According to r2SCAN+rVV10, hydroxylated MgO(111) with 13.1 bridging OH/nm², plus 6.6 adsorbed HCl/nm² (surface area of 0.92 nm² per cell) (remark: a rebuilt layer, which a real surface needn't reach; from a provisional projection) has an avg. ICOHP(O–Mg) before modification (intact back bonds, lifted surface O bound to 1 added H) of -1.52 eV and a ⟨ICOHP⟩ of intact O–Mg back bonds after modification (lifted surface O carrying 1 added H) of -1.48 eV.